Calculated properties

α-cristobalite SiO2(101) with 4.9 single silanols per nm², Y atom (bonded to 15 C, and to O of the surface) of intact adsorbed Y(EtCp)3, coverage 0.61 per nm² by PBEsol ΔSCF on r2SCAN+rVV10 geometries (remark: not checked against measurements; less sure for a transition metal in a compound) -> core-level Y 3d5/2 binding-energy shift (relative to Y bonded to 15 C in gaseous Y(EtCp)3) -0.32 eV